Calculations on the band of the antisymmetric C-H stretch of CH3 bonded to Si (4 modes per cell) at the reacting site after the step O-H* + SiMe3(NC4H8) → O-SiMe2(NC4H8)* + CH4 on a-SiO<sub>2</sub> (4.1 OH/nm²) (A<sub>cell</sub> = 1.5 nm²) with rev-vdW-DF2 (remark: such values missed their lab check in r2SCAN+rVV10; one small patch, and a learned potential made the glass; the product may have lower forms) yield an intensity-weighted mean harmonic frequency of 3019 cm⁻¹. With rev-vdW-DF2, we obtain for the band of the O-H stretch of weakly hydrogen-bonded OH bonded to Ga and W (one mode per cell) at the reacting site before the step O-H* + O-WF5* → (O)2WF4* + HF (earlier: WF6 binds at O-H and loses F as HF) on a-InGaZnO<sub>4</sub> (6.9 OH/nm²) (A<sub>cell</sub> = 1.2 nm²) (remark: such values missed their lab check in r2SCAN+rVV10; one small patch, and a learned potential made the glass) a harmonic frequency ω of 3522 cm⁻¹. With DFT (r2SCAN), we obtain for Al replacing Ga next to a Ga monovacancy in alpha-gallium nitride (charge -3, C1 symmetry, local vibrational mode: the highest of 5 found about its light atoms, mainly a stretch of N-Al) a harmonic frequency ω of 860 cm⁻¹ and a mode wavenumber in the harmonic approximation (one N 1.79 Å from the defect's Al labelled as ¹⁵N rather than ¹⁴N) of 839 cm⁻¹. Calculations on the band of the Si-N stretch of NH2 bonded to Si (2 modes per cell) at the reacting site after the step N-H* + HfCl4 → N-HfCl3* + HCl on β-Si3N4(10-10) with 4.5 NH2 and 4.5 NH per nm² (1.3 nm² cell) with rev-vdW-DF2 (remark: such values missed their lab check in r2SCAN+rVV10; the product may have lower forms) yield an intensity-weighted mean harmonic frequency of 779 cm⁻¹. With HSE06 at r2SCAN's lattice, we obtain for S replacing As next to Si replacing Ga in zinc-blende gallium arsenide [F-43m, no. 216] (charge 0, C3v symmetry, local vibrational mode: the 2nd highest of 3, shared by the defect's S and Si, 2-fold degenerate) an ω<sub>harm</sub> (64-site cell, 1 k-point) of 329 cm⁻¹. With rev-vdW-DF2, we obtain for the band of the Si-Si stretch of SiH3 bonded to Si (mixed with the Si-Si stretch of SiH2 bonded to two Si; motion of the slab's own bonds; one mode per cell) at the reacting site after the step Si2H6(g) → Si2H5* + H* (at two neighbouring top atoms (bare Si and bare Si)) on (111)-oriented silicon with hydrogen surface termination outside the reaction site (A<sub>cell</sub> = 1.2 nm²) (remark: the product may have lower forms; less sure, as it couples to atoms that were held) a harmonic frequency ω of 384 cm⁻¹. Calculations on the band of the Hf-O stretch of O bonded to Hf and Si (mixed with the skeletal bend at Si bonded to two C, N and O; one mode per cell) at the reacting site after the step O-H* + SiMe2(NMe2)2 → O-SiMe2(NMe2)* + HNMe2 on hydroxylated (-111) surface of monoclinic HfO<sub>2</sub> with 2.3 terminal OH/nm² and 2.3 bridging OH/nm² (A<sub>cell</sub> = 1.3 nm²) with DFT (PBEsol) (remark: such values missed their lab check in r2SCAN+rVV10; the product may have lower forms; less sure, as it couples to atoms that were held) yield a harmonic frequency ω of 473 cm⁻¹. With hybrid DFT (HSE06), we obtain for a substitutional In atom next to interstitial F in germanium-I (at the measured lattice, charge 0, C1 but nearly Cs symmetry, local vibrational mode: the 2nd highest of 2) (remark: the cell may be too small) an ω<sub>harm</sub> (64-site cell, 1 k-point) of 310 cm⁻¹.